Simulation summary

ZnSnS2 (Pmm2) was studied in PW91, where its lowest optical phonon at the zone centre (negative if imaginary) equals -85.15 cm⁻¹.
Within PBE+D3(BJ), ZnSiN2 (zinc silicon nitride) (R3m) (+0.8% biaxial strain in the (0001) plane) is found to have a lowest optical phonon at the zone centre (negative if imaginary) of 164.8 cm⁻¹.
TiSiO4 (titanium orthosilicate) (Cc) was studied in DFT-PBEsol, where its formation energy equals -2.96 eV per atom.
Within PW91, ZrNbN2 (P-6m2) (+1.5% uniaxial strain along [11-20]) is found to have a density of states within about 0.2 eV of the Fermi level of 0.412 states/eV per atom and a mean Fermi velocity of 4.115 10⁵ m/s.
Within DFT-PBE, Pb4MgSe3Te2 (R3m) is found to have a bulk modulus of 45 GPa.
Within DFT-PBEsol, TiW (Cmmm) is found to have a lattice constant a of 3.138 Å, a lattice constant b of 4.508 Å, a lattice constant c of 4.423 Å, a density of 12.30 g/cm³, a mean distance to the nearest neighbour of 2.712 Å and a shortest distance from W to its first shell of neighbours of 2.712 Å.
In5AlN6 (P31m) was studied in vdW-DF-cx (remark: doubtful: the gap is so narrow that the bands may be inverted), where its hole mass (harmonic mean over directions) equals 0.120 m_e.
Within SevenNet-0 (machine-learned potential), MgLaLuO4 (I4mm) is found to have a volume of 12.8 Å³ per atom.
Within MACE-MPA-0 (machine-learned potential), LaAgTi2O6 (P4/mmm) is found to have a lowest optical phonon at the zone centre (negative if imaginary) of 40.20 cm⁻¹.
Sr2HfPbO6 (P4/mmm) was studied in DFT-PBEsol, where its elastic constant C33 equals 297.8 GPa and its elastic constant C44 equals 62.15 GPa.
Within DFT-r2SCAN, TaNbN2 (C2/m) (-2.4% uniaxial strain along [100], other dimensions held) is found to have a mean distance to the nearest neighbour of 2.126 Å, a shortest distance from N to its first shell of neighbours of 2.055 Å and a longest distance from N to its first shell of neighbours of 2.356 Å.
Within PBE+U, Ca2CrO3F (P4/nmm) is found to have a formation energy of -3.11 eV per atom.
Experimentally, GaP0.5As0.5 (alloy, F-43m) has a smallest direct gap of 2.04 eV (polycrystal, 1e+17 carriers per cm³, 300 K, electroreflectance). Ga2PAs (P3m1) was studied in DFT-PBEsol, where its computed smallest direct gap equals 0.823 eV.
Within DFT-PBEsol, MgZn2O3 (Cmc21) (+3% biaxial strain in the (001) plane, other dimensions held) is found to have a mean distance to the nearest neighbour of 2.013 Å, a shortest distance from Zn to its first shell of neighbours of 2.010 Å and a longest distance from Zn to its first shell of neighbours of 2.023 Å.
Within DFT-r2SCAN, CaPbHfTiO6 (Pm) (remark: doubtful: the cells may differ in a second way, such as a distortion that only some of them made, so their differences needn't come from the stated change) is found to have a mean distance to the nearest neighbour of 2.025 Å, a shortest distance from O to its first shell of neighbours of 1.785 Å and a longest distance from O to its first shell of neighbours of 2.226 Å.
GeSc2Te4 (Cmme) was studied in DFT-PBEsol, where its density equals 5.709 g/cm³, its mean distance to the nearest neighbour equals 2.889 Å, its lattice constant a equals 8.164 Å, its lattice constant b equals 11.53 Å and its lattice constant c equals 8.319 Å.